DFT results

Within DFT (PBEsol), ordered Mo0.5W0.5B2 (R3m) (1/1 superlattice) is found to have a DOS near E_F (about ±0.4 eV) of 0.285 states/eV per atom.